{"formula": "ordered Cd0.5Zn0.5S", "case": "film, in (110) orientation,, approximately 10 Å in thickness, {21-30}-oriented in the parent hexagonal frame, oxygen in place of the outermost sulfur", "xc": "PBEsol", "IP [eV]": 6.0}
{"formula": "CoNa3O2(100) slab", "sg": "No. 136", "case": "4.6 Å slab", "xc": "HISS", "IP [eV]": 3.6}
{"formula": "AlSCl", "sg": "No. 156", "case": "2D slab, number of layers: 1", "xc": "r²SCAN+D3(BJ)", "remark": "doubtful", "IP [eV]": 8.2}
{"formula": "ordered Zr0.6Ti0.4S2", "sg": "No. 12", "case": "2D slab, number of layers: 1", "xc": "r²SCAN+D3(BJ)", "IP [eV]": 6.5}
{"formula": "PbMgSSe(11-20) slab", "sg": "No. 187", "case": "8.0 Å slab", "xc": "HSE06", "IP [eV]": 5.6}
{"formula": "PtCs2F4Cl2(100) slab", "sg": "No. 139", "case": "7.0 Å slab", "xc": "HSE06", "IP [eV]": 7.8}
{"formula": "ordered Sn0.5Ge0.25Si0.25(010) slab", "sg": "No. 11", "case": "hydrogen-terminated film, 4.3 Å thick", "xc": "WC", "IP [eV]": 4.8}
{"formula": "Mo2SSe2Te", "case": "P substituting for Se (site 2 of 2) in a sheet, 1 in 12", "xc": "LDA", "remark": "doubtful", "IP [eV]": 4.9}
{"formula": "Bi3TeSe3(010) slab", "sg": "No. 11", "case": "8.1 Å slab", "xc": "HISS", "remark": "doubtful: this k-mesh is coarse for a metal", "IP [eV]": 5.2}
{"formula": "FeF2", "case": "film, in (001) orientation,, ca. 10 Å thick, outermost fluorine exchanged for chlorine", "xc": "PBEsol", "IP [eV]": 5.7}
{"formula": "AgInTe2", "sg": "Pna21", "case": "(010) surface, 13.6 Å film", "xc": "LDA", "IP [eV]": 5.2}
{"formula": "Al2B2P3As", "sg": "P3m1", "case": "(11-20) surface, 7.0 Å film", "xc": "r2SCAN", "IP [eV]": 5.5}
{"formula": "Tl2ZnSnSe4", "sg": "I-42m", "case": "(100) surface, 12.0 Å film", "xc": "r2SCAN", "IP [eV]": 6.0}
{"formula": "KHBr2(11-20) slab", "sg": "No. 194", "case": "12.8 Å slab", "xc": "vdW-DF-cx", "IP [eV]": 6.2}
{"formula": "YScO4", "sg": "Cm", "case": "(010) surface, 7.1 Å film", "xc": "vdW-DF3-opt1", "IP [eV]": 4.5}
{"formula": "BeHg3S4", "sg": "I-42m", "case": "(100) surface, 8.4 Å film", "xc": "PBEsol", "IP [eV]": 6.2}
{"formula": "AlGaS3(010) slab", "sg": "No. 62", "case": "3.6 Å slab", "xc": "vdW-DF2", "IP [eV]": 6.8}
{"formula": "Hg2Zn2S3Te", "sg": "P3m1", "case": "(11-20) surface, 8.1 Å film", "xc": "PBEsol", "IP [eV]": 5.4}
{"formula": "ordered Cd0.2Hg0.8Se0.4Te0.6(100) slab", "sg": "No. 119", "case": "9.0 Å slab", "xc": "r2SCAN", "IP [eV]": 5.3}
{"formula": "Sn2ZrSe6", "sg": "No. 162", "case": "2D slab, number of layers: 1", "xc": "r²SCAN+D3(BJ)", "IP [eV]": 6.4}
{"formula": "AsSeCl", "sg": "No. 11", "case": "2D slab, number of layers: 1", "xc": "HSE06+D3", "IP [eV]": 6.5}
{"formula": "ordered Cs1.5Rb1.5Bi(11-20) slab", "sg": "No. 156", "case": "12.9 Å slab", "xc": "HSE06", "IP [eV]": 2.4}
{"formula": "ordered Cs0.5K0.5NaTe(10-10) slab", "sg": "No. 164", "case": "18.5 Å slab", "xc": "HSE06", "IP [eV]": 4.5}
{"formula": "AlMg2NaSe4(100) slab", "sg": "No. 121", "case": "12.6 Å slab", "xc": "BLYP+D3", "IP [eV]": 5.1}